First-principles data

formula  symmetry  case  theory  remark  result
La2Cu2O5  P42/m, no. 84  Zr_La, site fraction 1/8  WC  doubtful: it includes the strain energy of another functional's geometry  substitutional energy -0.08 eV
MgCd4O5  I-4  -  r2SCAN meta-GGA  doubtful: it includes the strain energy of another functional's geometry  formation energy -1.51 eV per atom